Calculated properties

According to MS2, the (11-20) surface plane of Mg<sub>3</sub>SSe<sub>2</sub> (space group P3m1) (8.3 Å film) has a computed smallest valence-to-conduction band gap at the same k-point of 3.414 eV.
According to DFT-PBEsol, a slab model of the (11-20) surface of vanadium monoselenide (VSe) (about 7 Å thick, with S for the outermost Se) has a workfunction of 4.47 eV.
According to PBE+D3, C<sub>3</sub>PbSi<sub>2</sub> (space group Imm2) has a computed smallest valence-to-conduction band gap at the same k-point of 0.796 eV.
At the DFT-PBEsol level, LaOS (space group Cmce) shows a computed smallest valence-to-conduction band gap at the same k-point of 1.948 eV.
According to DFT-PBEsol, the point defect N<sub>Si</sub> in B<sub>2</sub>MgSi<sub>2</sub> (space group Pnnm) (25% N) has a density of states N(E) averaged over approximately E<sub>F</sub> ± 0.4 eV of 0.302 states/eV per atom.
According to PET-MAD-S 1.6+D3(BJ) (machine-learned potential), S<sub>4</sub>Se<sub>2</sub>W<sub>3</sub> (space group Cm) (remark: without LO-TO splitting) has a highest optical phonon frequency at Γ of 417 cm^-1.
According to DFT-PBE, C<sub>3</sub>Ge<sub>5</sub> (space group P-43m) has a Poisson's ratio (Voigt–Reuss–Hill average) of 0.200, an empirical-model Hv of 14.06 GPa, an aggregate compressional wave velocity V<sub>P</sub> of 6.676 km/s, a shear sound speed (polycrystalline) of 4.087 km/s and a Debye temperature (elastic) of 546.4 K.
According to DFT-PBEsol, the (010) surface plane of Si<sub>3</sub>Sn (space group Fmm2) (19.2 Å film, hydrogen-capped) has a centre-to-centre vertical distance between the film's highest and lowest atoms other than hydrogen of 17.91 Å and a minimum pair distance r<sub>min</sub> (H atoms omitted) of 2.358 Å.
At the optB88-vdW level, the point defect Ge<sub>As</sub> in AlAsInSb (space group R3m) (1 in 7) shows a density of states N(E) averaged over approximately E<sub>F</sub> ± 0.4 eV of 0.133 states/eV per atom.
At the MACE-MPA-0 (machine-learned potential) level, the point defect Si<sub>Ge</sub> (q = 0) in GeN<sub>4</sub>Si<sub>2</sub> (space group Cc) (28-atom cell, from the pure elements) shows an E<sub>form</sub> of -2.49 eV.
At the DFT-PBEsol level, the point defect Ge<sub>P</sub> in a sheet of phosphorus (P) (1 in 32) shows a total spin moment m<sub>s</sub> of the cell of 1 μ_B and a max. atomic spin moment m<sub>s</sub> of 0.126 μ_B.
According to MACE-MPA-0 (machine-learned potential), LaNbO<sub>8</sub>ScTa (space group I-4) (remark: doubtful: the cell and its end members may not have kept one structure) has an enthalpy of mixing ΔH<sub>mix</sub> from the I-4 end members LaScTa<sub>2</sub>O<sub>8</sub> and LaScNb<sub>2</sub>O<sub>8</sub> of 0.660 meV per atom.
At the DFT-PBE level, Hg<sub>2</sub>Se<sub>4</sub>Sn (space group C2) shows a computed bandgap energy of 0.26 eV.
At the DFT-PBEsol level, the (010) surface plane of nickel monosilicide (NiSi) (space group Pmmn) (8.2 Å film) shows a workfunction of 4.92 eV. As measured, NiSi (Pnma) has a work function of 4.82 eV.
At the DFT (r2SCAN) level, the (100) surface plane of MoTa (space group Cmmm) (6.4 Å film) shows a density of states N(E) averaged over approximately E<sub>F</sub> ± 0.2 eV of 1.563 states/eV per atom.
According to HSE06@PBE, AgI<sub>4</sub>In (space group P2/m) has a computed bandgap energy of 1.31 eV.
According to DFT (r2SCAN), the (100) surface plane of titanium monosilicide (TiSi) (space group Cmmm) (7.2 Å film) has a mean nearest-neighbour distance of 2.630 Å, a slab thickness between the outermost nuclei of 5.518 Å and a shortest interatomic contact of 2.597 Å.
According to DFT (r2SCAN), HfTi2Ta3N6 (space group Pmm2) has a density of states N(E) averaged over approximately E<sub>F</sub> ± 0.4 eV of 0.385 states/eV per atom.
According to DFT (r2SCAN), a 2D form of Pt<sub>6</sub>SSe<sub>10</sub>Te (remark: doubtful: it includes the strain energy of another functional's geometry) has a formation enthalpy of -0.43 eV atom⁻¹.
At the DFT (LDA) level, C<sub>5</sub>GeSi<sub>6</sub> (space group P1) shows a density of states N(E) averaged over approximately E<sub>F</sub> ± 0.4 eV of 0.097 states/eV per atom.
At the r2SCAN+rVV10 level, the point defect Ir<sub>Co</sub> (site 2 of 2) in Co<sub>4</sub>NiSi<sub>10</sub> (space group P-1) (1 in 8) (remark: doubtful: it includes the strain energy of another functional's geometry) shows a substitutional energy of -0.06 eV.
According to DFT-PBE, a (100) film of SrZnPF (about 8 Å thick, with Ni for the outermost Zn) has a workfunction of 3.76 eV.
At the DFT-PBEsol level, the point defect As<sub>Ge</sub> in zincblende GeSi (12.5% As) (remark: doubtful) shows a total spin moment m<sub>s</sub> of the cell of 0.130 μ_B and a max. atomic spin moment m<sub>s</sub> of 0.003 μ_B.
At the DFT (LDA) level, the point defect Mn<sub>Fe</sub> in BCo<sub>2</sub>Fe (space group Pnma) (25% Mn) shows a density of states N(E) averaged over approximately E<sub>F</sub> ± 0.4 eV of 1.041 states/eV per atom, a spin polarization near E<sub>F</sub> of -34.54 %, a total spin moment m<sub>s</sub> of the cell of 17.11 μ_B and a max. atomic spin moment m<sub>s</sub> of 2.326 μ_B.